{"formula": "Ca3V2Si3O12", "sg": "Ia-3d", "xc": "harmonic phonons (r²SCAN+U, with PBEsol+U's Born charges)", "mean phonon frequency by r2SCAN+U [cm⁻¹]": 446, "zero-point energy by r2SCAN+U [meV per atom]": 83.0, "root-mean-square displacement of O along one axis at 0 K by r2SCAN+U [Å]": 0.0525, "mean force constant of O by r2SCAN+U [N/m]": 277, "root-mean-square displacement of O along one axis at 298 K by r2SCAN+U [Å]": 0.071, "mean frequency of O's phonons by r2SCAN+U [cm⁻¹]": 491}